DFT results

ordered ZrTe₀.₅Se₀.₅ (#26), 1 + 1 superlattice | DFT-r2SCAN | mean distance from Se to its 6 nearest neighbours: 2.888 Å